Computed values

At the PET-OMat-S (machine-learned potential) level, cubic Ca₂WInO₆ (No. 225) shows a lowest optical phonon frequency at Γ (imaginary shown as negative) of -229.8 cm^-1.
At the PBEsol level, tetragonal NdRu₂AsP (No. 107) (remark: doubtful: the cell isn't fully relaxed; without LO-TO splitting) shows a top zone-centre optical mode of 361 cm^-1.
At the r²SCAN level, trigonal Sr₂CdH₆ (No. 164) (constrained to the Sr₂MgH₆ lattice) shows a second-order elastic constant C13 of 34.47 GPa, a second-order elastic constant C33 of 107.3 GPa, a second-order elastic constant C44 of 45.32 GPa, a ν (Hill average) of 0.226, a polycrystalline longitudinal sound velocity of 4.933 km/s and a polycrystalline transverse sound velocity of 2.934 km/s.
According to HSE06, BiF3 (P63/mmc) has a calculated band gap of 6.78 eV.
According to PBEsol, monoclinic BaSrNH (No. 8) ((010) biaxial strain, ε_∥ = +2%, ε_⊥ = 0) has an E_strain of 3.899 meV per atom and a mean biaxial stress (tension positive) of 1.601 GPa.
At the LAK level, SrPb2N2 (P-3m1) shows an atomic volume of 22.3 Å3/atom.
According to HISS, cubic Fe₆AlSnC₂ (No. 225) has a magnetization M of 1.30 μB/atom.
According to LDA, monoclinic benzene (C₆H₆) (at 1.5 GPa) (remark: doubtful) has a directional harmonic mean hole mass ⟨1/m_h*⟩⁻¹ of 1.918 m_0.